{"formula": "Sr2CoPN", "sg": "P21/m", "xc": "r²SCAN shifted to the HSE06 gap", "589 nm absorption coefficient due to k-conserving transitions [per μm]": 3.6}
{"formula": "Ag₅Rh₂F₁₂", "sg": "C2/m, monoclinic", "xc": "r²SCAN shifted to the HSE06 gap", "589 nm absorption coefficient due to k-conserving transitions [per μm]": 16}
{"formula": "Mn₃OF₅", "sg": "P1, triclinic", "xc": "r²SCAN+U shifted to the HSE06 gap", "589 nm absorption coefficient due to k-conserving transitions [per μm]": 13}
{"formula": "Sr₂PtSbO₆", "sg": "C2/m, monoclinic", "xc": "r²SCAN shifted to the HSE06 gap", "589 nm absorption coefficient due to k-conserving transitions [per μm]": 13}
{"formula": "KRhF6", "sg": "R-3m", "xc": "r²SCAN shifted to the HSE06 gap", "589 nm absorption coefficient due to k-conserving transitions [per μm]": 10}
{"formula": "Ag₃Br₅", "sg": "P-1, triclinic", "xc": "r²SCAN+rVV10 shifted to the HSE06 gap", "589 nm absorption coefficient due to k-conserving transitions [per μm]": 3.0}
{"formula": "BiZrCl₂", "sg": "P-1, triclinic", "xc": "r²SCAN+rVV10 shifted to the HSE06 gap", "589 nm absorption coefficient due to k-conserving transitions [per μm]": 43}
{"formula": "K₄Ru₂OCl₁₀ (potassium μ-oxo-bis(pentachlororuthenate(IV)))", "sg": "I4/mmm, tetragonal", "xc": "r²SCAN+rVV10 shifted to the HSE06 gap", "589 nm absorption coefficient due to k-conserving transitions [per μm]": 44}
{"formula": "Ag₂MoO₅", "sg": "C2/c, monoclinic", "xc": "r²SCAN shifted to the HSE06 gap", "589 nm absorption coefficient due to k-conserving transitions [per μm]": 14}
{"formula": "C₈H₆O₂N₂S₄", "sg": "P-1, triclinic", "xc": "r²SCAN+rVV10 shifted to the HSE06 gap", "589 nm absorption coefficient due to k-conserving transitions [per μm]": 19}
{"formula": "CuPdF₅", "sg": "Immm, orthorhombic", "xc": "r²SCAN shifted to the HSE06 gap", "589 nm absorption coefficient due to k-conserving transitions [per μm]": 52}
{"formula": "C₁₃H₃BBr₆F₂N₂S", "sg": "P-1, triclinic", "xc": "r²SCAN+rVV10 shifted to the HSE06 gap", "589 nm absorption coefficient due to k-conserving transitions [per μm]": 9.0}
{"formula": "Fr₂NiPo₂", "sg": "Immm, orthorhombic", "xc": "r²SCAN shifted to the HSE06 gap + spin-orbit coupling", "589 nm absorption coefficient due to k-conserving transitions [per μm]": 25, "ideal solar cell efficiency for a 0.5 μm thick absorber with direct absorption only [%]": 20.2}
{"formula": "Rb₄P₃", "sg": "Cmcm, orthorhombic", "xc": "r²SCAN+rVV10 shifted to the HSE06 gap", "589 nm absorption coefficient due to k-conserving transitions [per μm]": 7.8, "ideal solar cell efficiency for a 0.5 μm thick absorber with direct absorption only [%]": 21.4}
{"formula": "Li₆OsO₆", "sg": "R-3, rhombohedral", "xc": "r²SCAN shifted to the HSE06 gap", "589 nm absorption coefficient due to k-conserving transitions [per μm]": 0.00}
{"formula": "K₃Np₂TiS₆", "sg": "C2/m, monoclinic", "xc": "r²SCAN shifted to the HSE06 gap", "589 nm absorption coefficient due to k-conserving transitions [per μm]": 14}
{"formula": "C22H14N4O4", "sg": "P-1", "xc": "r²SCAN+rVV10 shifted to the HSE06 gap", "589 nm absorption coefficient due to k-conserving transitions [per μm]": 13}
{"formula": "AuPuI₆", "sg": "P-1, triclinic", "xc": "r²SCAN+rVV10 shifted to the HSE06 gap", "589 nm absorption coefficient due to k-conserving transitions [per μm]": 18}
{"formula": "AgTa2O6", "sg": "C2/m", "xc": "r²SCAN shifted to the HSE06 gap", "589 nm absorption coefficient due to k-conserving transitions [per μm]": 28}
{"formula": "RbCuUTe₃", "sg": "Cmcm, orthorhombic", "xc": "r²SCAN+rVV10 shifted to the HSE06 gap", "589 nm absorption coefficient due to k-conserving transitions [per μm]": 4.8}
{"formula": "MgNb₂S₄", "sg": "Pnnm, orthorhombic", "xc": "r²SCAN shifted to the HSE06 gap", "589 nm absorption coefficient due to k-conserving transitions [per μm]": 20}
{"formula": "KNaCuP", "sg": "P2₁/m, monoclinic", "xc": "r²SCAN shifted to the HSE06 gap", "589 nm absorption coefficient due to k-conserving transitions [per μm]": 7.8}
{"formula": "Hg₂ZnF₈", "sg": "P-1, triclinic", "xc": "r²SCAN+rVV10 shifted to the HSE06 gap", "589 nm absorption coefficient due to k-conserving transitions [per μm]": 79}
{"formula": "PaS₂Br₂", "sg": "C2/m, monoclinic", "xc": "r²SCAN+rVV10 shifted to the HSE06 gap", "589 nm absorption coefficient due to k-conserving transitions [per μm]": 4.3}